Simulation summary

PBEsol gives SnPb5Se3TeS2 [Cm] an enthalpy of formation of -0.5 eV atom⁻¹.
r2SCAN gives SnGe4S3Te2 [I4mm] an enthalpy of formation of -0.1 eV atom⁻¹.
PBEsol gives Mg3Y4Sn [R-3m] an enthalpy of formation of -0.3 eV atom⁻¹.
HSE06 predicts that RaAgSH [P4/nmm] has an enthalpy of formation of -0.8 eV atom⁻¹.
LDA predicts that CsRb2TcO4 [I-42m] (remark: doubtful: it includes the strain energy of another functional's geometry) has an enthalpy of formation of -1.8 eV atom⁻¹.
SevenNet-l3i5 (machine-learned potential) gives Ti5VFe6 [Immm] an enthalpy of formation of -0.4 eV atom⁻¹.
r2SCAN gives LiNbRhAl [F-43m] an enthalpy of formation of -0.6 eV atom⁻¹.
MACE-MPA-0 (machine-learned potential) predicts that Rh7Ni2 [P-31m] has an enthalpy of formation of 0.0 eV atom⁻¹.
PET-MAD-S 1.6 (machine-learned potential) predicts that SnBiTe3 [P21/m] has an enthalpy of formation of -0.2 eV atom⁻¹.
PBEsol predicts that Ca2Sc2O5 [P4/mmm] has an enthalpy of formation of -3.2 eV atom⁻¹.
r2SCAN+rVV10 gives Sn2In2Te5 [P-3m1] (P-3m1 ordering, 0% unlike pairs) an enthalpy of formation of -0.3 eV atom⁻¹.
r2SCAN gives Ni2MoS2Se4 [P3m1] (remark: doubtful: it includes the strain energy of another functional's geometry) an enthalpy of formation of -0.4 eV atom⁻¹.
rev-vdW-DF2 gives WMoS2Se2 [R3m] an enthalpy of formation of -0.8 eV atom⁻¹.
r2SCAN+rVV10 gives MgGeSe2 [P4/mmm] an enthalpy of formation of -0.8 eV atom⁻¹.
PBEsol predicts that K2PdHg2Cl8 [C2/m] has an enthalpy of formation of -1.1 eV atom⁻¹.
r2SCAN predicts that Y2Cr2CSi2 [C2/m] has an enthalpy of formation of -0.6 eV atom⁻¹.
AM05 predicts that HfNb2Ta6C6 [Immm] (remark: doubtful: it includes the strain energy of another functional's geometry) has an enthalpy of formation of -0.7 eV atom⁻¹.
MS0 predicts that TaTi3C2Ge2 [Pmm2] has an enthalpy of formation of -0.3 eV atom⁻¹.
SCAN predicts that ZrTa2SnSe8 [P2/m] (remark: doubtful: it includes the strain energy of another functional's geometry) has an enthalpy of formation of -0.9 eV atom⁻¹.
TM predicts that Sc4CuSeS2 [P2/m] has an enthalpy of formation of -1.4 eV atom⁻¹.
PBEsol predicts that Co3Au3Ag2 [Pm] has an enthalpy of formation of 0.3 eV atom⁻¹.
PBEsol predicts that LiBaTeF [P4/nmm] has an enthalpy of formation of -2.3 eV atom⁻¹.
PBEsol predicts that Ir2PbGa2 [P63/mmc] has an enthalpy of formation of -0.1 eV atom⁻¹.
PBEsol predicts that Zr2SiGeO8 [I-4m2] has an enthalpy of formation of -3.0 eV atom⁻¹.
SevenNet-0 (machine-learned potential) predicts that TlLi2BiCl6 [R-3] has an enthalpy of formation of -1.4 eV atom⁻¹.
HSE06 predicts that ZrNbZn6 [Amm2] (remark: doubtful: it includes the strain energy of another functional's geometry) has an enthalpy of formation of -0.2 eV atom⁻¹.
WC gives Pd2Ni [I4/mmm] (ferromagnetic configuration) (remark: doubtful: it includes the strain energy of another functional's geometry) an enthalpy of formation of 0.0 eV atom⁻¹.
HSE06 gives LiBrF6 [R-3m] an enthalpy of formation of -1.2 eV atom⁻¹.
TPSS gives CdBe4SSe4 [R3m] an enthalpy of formation of -0.8 eV atom⁻¹.
r2SCAN predicts that Ti2Co2Al [Immm] has an enthalpy of formation of -0.4 eV atom⁻¹.
PET-OMat-S (machine-learned potential) predicts that PuGa [I4/mmm] has an enthalpy of formation of -0.4 eV atom⁻¹.
PET-MAD-S 1.6 (machine-learned potential) gives La2GeCl2 [R-3m] (remark: doubtful: it includes the strain energy of another functional's geometry) an enthalpy of formation of -2.0 eV atom⁻¹.